At the rev-vdW-DF2 level, ZnRe₂O₈ (zinc perrhenate) (P-3m1) shows a calculated E_gap of 4.02 eV.

According to HSE06, copper indium gallium sulfide (Cu₂InGaS₄) (I-4) has a calculated E_gap of 1.71 eV.

According to r²SCAN, magnesium zinc telluride (MgZn₂Te₃) (Cc) has a calculated E_gap of 2.14 eV.

According to HSE06+D3, Cu₂HgSnSe₂S₂ (C2) has a calculated E_gap of 0.66 eV.

At the DD-r2SCANH with spin-orbit coupling level, bismuth scandium oxide (Bi₃ScO₆) (R-3) shows a calculated E_gap of 3.88 eV.

At the GW (G₀W₀@r2SCAN) level, Mg₂SnGeN₄ (Pmn2₁) (start: r²SCAN) shows a calculated E_gap of 3.08 eV.

According to r2SCAN+rVV10, erbium bismuth oxide (ErBiO₃) (R3c) (remark: 4f levels left out) has a calculated E_gap of 3.48 eV.

Experiment gives PtS2 (P-3m1) a band gap of 0.95 eV. At the HSE06 level, 1T-PtS2 (P-3m1) shows a calculated E_gap of 1.35 eV.

At the HSE06 level, strontium gallium oxide (Sr₂Ga₆O₁₁) (Pnnm) shows a calculated E_gap of 4.51 eV.

At the HSE06 level, DyZnAsO (P4/nmm) (remark: 4f levels left out) shows a calculated E_gap of 1.76 eV.

At the r2SCAN+rVV10 level, intermetallic Co₂Al₉ (P2₁/c) (no spin) shows a calculated E_gap of 0.00 eV.

At the r²SCAN level, intermetallic Fe₃GaAl (R-3m) shows a calculated E_gap of 0.00 eV.